{"formula": "Cu4AlGa3O8", "sg": "P-3m1", "case": "biaxially strained by +2.4% in the (0001) plane", "xc": "PET-OMAD-S (machine-learned potential)", "strain energy per atom [meV/atom]": 10.63, "average of the two in-plane principal stresses (tension taken as positive) [GPa]": 6.355}
{"formula": "NaSr2LaTi4O12", "sg": "P-42m", "case": "(001) plane strained biaxially by +1.6%, remaining dimensions unchanged", "xc": "r²SCAN+D3(BJ)", "strain energy per atom [meV/atom]": 7.657, "average of the two in-plane principal stresses (tension taken as positive) [GPa]": 6.377}